Calculated properties

r2SCAN+rVV10 run on monoclinic Zn2Sn2Sb3As (space group C2), evaluated at temperature T = 600 K finished: cutoff frequency for 50% of the phonon heat transport = 32 1/cm, cutoff frequency for 90% of the phonon heat transport = 79 1/cm